DFT results

amorphous-phase Ga₂O₃, O atom (neighbours Ga at 1.75 Å (which has 4 O), Ga at 1.82 Å (3 O); 2.9 Å from the defect) at an O vacancy holding one H (charge -1; as H on metal; the missing O was bonded to 3 Ga; nearest metals Ga at 1.9 Å, Ga at 1.9 Å, Ga at 2.0 Å, Ga at 2.6 Å and Ga at 3.2 Å) by LAK on r2SCAN geometries (remark: such values missed their lab check; a learned potential made the glass; metals trap two of the electrons; the sign means little, as η is near 1) -> ¹⁷O quadrupole coupling C_Q (eQV_zz/h) -4.70 MHz, electric field gradient asymmetry parameter 0.98